## a-InGaZnO (In:Ga:Zn = 1:3:6), Ga atom (with a share of the trapped electrons; neighbours O at 1.89, 1.92 and 1.96 Å; nearest metal Zn at 2.56 Å; 1.62 Å from the defect) at an O vacancy (charge 0; the missing O was bonded to 1 Ga and 2 Zn; nearest metals Zn at 1.3 Å, Ga at 1.6 Å, Ga at 2.8 Å, Zn at 2.9 Å and Zn at 3.4 Å)
HSE06 ΔSCF on r2SCAN geometries results
remark: not checked against measurements; a learned potential made the glass
Ga 2p core-level binding energy shift relative to the Ga average in the defect-free film: -0.57 eV